DFT results

r2SCAN predicts that Zn-site Ga in orthorhombic Ag2 I4 Zn1 (space group Pmn2_1, #31) (on 1 of 4 sublattice sites) has a net spin magnetisation per cell of 1 μ_B and a maximum local spin moment of 0.280 μ_B.
EV93 predicts that a neutral O vacancy in ZnMnAsO (space group P4mm) (32-atom cell) has a net spin magnetisation per cell of 0.001 μ_B and a maximum local spin moment of 4.042 μ_B.
PBEsol gives Zn-site Ag (site 3 of 6) in monoclinic Mg1 O7 Zn6 (space group Cm, #8) (on 1 of 18 sublattice sites) a net spin magnetisation per cell of 1 μ_B and a maximum local spin moment of 0.258 μ_B.
rVV10 gives Sb substituting for Se (site 2 of 3) in monoclinic As2Se3 (space group P21/c) (1 in 24) a net spin magnetisation per cell of 1 μ_B and a maximum local spin moment of 0.286 μ_B.
mBEEF predicts that Si substituting for Ga in TlGaF6 (space group R-3) (1 in 4) (remark: doubtful) has a net spin magnetisation per cell of 0.406 μ_B and a maximum local spin moment of 0.066 μ_B.
r2SCAN+D3(BJ) predicts that Ga-site Au in chalcopyrite CuGaS2 (space group I-42d, #122) (12.5% Au substitution) (remark: doubtful) has a net spin magnetisation per cell of 0.348 μ_B and a maximum local spin moment of 0.028 μ_B.
TM gives the neutral Se vacancy (next to 1 Hf and 2 Zr) in monoclinic Hf3 S4 Se4 Zr1 (space group P2/m, #10) (24-atom supercell) (remark: doubtful: the moment doesn't fit the electron count, so bands are partly filled on this k-mesh) a net spin magnetisation per cell of 1.692 μ_B and a maximum local spin moment of 0.262 μ_B.
rVV10 predicts that Si-site Mg in orthorhombic Cu1 O3 Si1 (space group Pmma, #51) (on 1 of 8 sublattice sites) (remark: not the ground state) has a net spin magnetisation per cell of 6 μ_B and a maximum local spin moment of 0.624 μ_B.
PBEsol predicts that Rb-site Ba in triclinic C1 N5 O2 Rb1 (space group P1, #1) (on 1 of 4 sublattice sites) (remark: doubtful: it relaxed to a cell whose proportions differ from the given one's by over 8%) has a net spin magnetisation per cell of 1 μ_B and a maximum local spin moment of 0.127 μ_B.
r2SCAN predicts that Al-site Pd in normal spinel MgAl2O4 (on 1 of 16 sublattice sites) has a net spin magnetisation per cell of 1 μ_B and a maximum local spin moment of 0.582 μ_B.
r2SCAN0 gives In substituting for Si in Sr3Fe3Si2NbO14 (space group P321) (1 in 6) (remark: not the ground state) a net spin magnetisation per cell of 44 μ_B and a maximum local spin moment of 4.218 μ_B.
PBEsol predicts that the neutral Mg vacancy (site 4 of 5) in anti-B-sesquioxide-type Mg3N2 (45-atom supercell) has a net spin magnetisation per cell of 1.926 μ_B and a maximum local spin moment of 0.246 μ_B.
PBEsol gives S-site As (next to 3 Ag, 2 Ba and 1 Bi) in monoclinic Ag5 Ba2 Bi1 S6 (space group C2/m, #12) (8.33% As substitution) (remark: doubtful) a net spin magnetisation per cell of 0.111 μ_B and a maximum local spin moment of 0.030 μ_B.
PBEsol+SOC predicts that Ti-site Na in baddeleyite-type TiO2 (on 1 of 8 sublattice sites) has a net spin magnetisation per cell of 1.012 μ_B, a maximum local spin moment of 0.526 μ_B and a magnitude of the largest atomic orbital magnetic moment of 0.002 μ_B.
r2SCAN+D3(BJ) predicts that Sr-site Hf in cubic SrTiO3 (on 1 of 8 sublattice sites) (remark: doubtful: the moment doesn't fit the electron count, so bands are partly filled on this k-mesh) has a net spin magnetisation per cell of 0.667 μ_B and a maximum local spin moment of 0.061 μ_B.
rVV10 predicts that the neutral F vacancy (next to 1 Ge and 1 V) in monoclinic F8 Ge2 V1 (space group C2/m, #12) (33-atom supercell) has a net spin magnetisation per cell of 4 μ_B and a maximum local spin moment of 1.097 μ_B.
PBEsol predicts that the neutral O vacancy (site 3 of 8) in monoclinic Ag2 Mo3 O16 Te3 (space group C2, #5) (24-atom supercell) has a net spin magnetisation per cell of 2 μ_B.
r2SCAN predicts that Ge-site Ga (site 2 of 2) in monoclinic Ge2 Se8 Si1 Sn1 (space group P2, #3) (on 1 of 8 sublattice sites) (remark: doubtful: the moment doesn't fit the electron count, so bands are partly filled on this k-mesh) has a net spin magnetisation per cell of 0.803 μ_B and a maximum local spin moment of 0.095 μ_B.
optB86b-vdW gives Ga-site Ge in rhombohedral B2 Ga2 O7 Sr1 (space group R32, #155) (25% Ge substitution) (remark: doubtful) a net spin magnetisation per cell of 0.440 μ_B and a maximum local spin moment of 0.124 μ_B.
LDA gives the neutral Mg vacancy in tetragonal Cd1 Mg1 O4 Zn2 (space group I-42m, #121) (32-atom supercell) a net spin magnetisation per cell of 1.931 μ_B and a maximum local spin moment of 0.334 μ_B.
rVV10 gives V substituting for Si in orthorhombic SiSe2 (space group Ibam) (1 in 12) a net spin magnetisation per cell of 1 μ_B and a maximum local spin moment of 0.971 μ_B.
rVV10 predicts that the neutral H vacancy in perovskite CsCaH3 (40-atom supercell) has a net spin magnetisation per cell of 1 μ_B and a maximum local spin moment of 0.097 μ_B.
r2SCAN+rVV10 gives F-site S (site 1 of 3) in monoclinic Ca1 F5 Ti1 (space group C2/c, #15) (on 1 of 20 sublattice sites) a net spin magnetisation per cell of 3 μ_B and a maximum local spin moment of 0.747 μ_B.
HISS predicts that a neutral Se vacancy in Cr5Te6Se2 (space group C2/m) (26-atom cell) has a net spin magnetisation per cell of 30.18 μ_B and a maximum local spin moment of 3.656 μ_B.
r2SCAN predicts that Cr-site Nb (site 2 of 2) in tetragonal Ag1 Cr2 O8 Sc1 (space group I-4m2, #119) (on 1 of 6 sublattice sites) has a net spin magnetisation per cell of 1 μ_B and a maximum local spin moment of 0.283 μ_B.
r2SCAN predicts that C-site Ni in monoclinic Ag2CO3 (on 1 of 6 sublattice sites) (remark: doubtful: the moment doesn't fit the electron count, so bands are partly filled on this k-mesh) has a net spin magnetisation per cell of 3.256 μ_B and a maximum local spin moment of 1.871 μ_B.
r2SCAN+rVV10 gives Ge-site Cr in tetragonal Ge1 Se2 (space group I-42d, #122) (on 1 of 10 sublattice sites) a net spin magnetisation per cell of 2 μ_B and a maximum local spin moment of 2.222 μ_B.
r2SCAN+rVV10 predicts that a neutral P-on-Zn antisite in Ca2AgZn2P3 (space group P63/mmc) (48-atom cell) (remark: doubtful) has a net spin magnetisation per cell of 0.389 μ_B and a maximum local spin moment of 0.104 μ_B.
PBEsol predicts that N-site C in rhombohedral Cl11 N3 P4 (space group R3, #146) (on 1 of 6 sublattice sites) has a net spin magnetisation per cell of 1 μ_B and a maximum local spin moment of 0.340 μ_B.
rev-vdW-DF2 predicts that Ag-site W in orthorhombic Ag2 Cd1 Ge1 S4 (space group Pmn2_1, #31) (on 1 of 8 sublattice sites) has a net spin magnetisation per cell of 0.926 μ_B and a maximum local spin moment of 0.565 μ_B.
r2SCAN predicts that the neutral F vacancy in trigonal Ba1 F6 V2 (space group P-31m, #162) (27-atom supercell) (remark: not the ground state) has a net spin magnetisation per cell of 19 μ_B and a maximum local spin moment of 2.487 μ_B.
LDA gives Bi substituting for Ca in rock-salt CaO (space group Fm-3m) (1 in 16) (remark: doubtful: the moment doesn't fit the electron count, so bands are partly filled on this k-mesh) a net spin magnetisation per cell of 0.853 μ_B and a maximum local spin moment of 0.297 μ_B.